Calculated properties

Task: estimate the r2SCAN+rVV10 result for a Fddd Sc2Te3(001)/Ibam SiSe2(010) stack.
Answer: work of separation (WoS) 0.209 J/m^2, shortest distance across the interface 2.92 Å and interfacial dipole 0.564 eV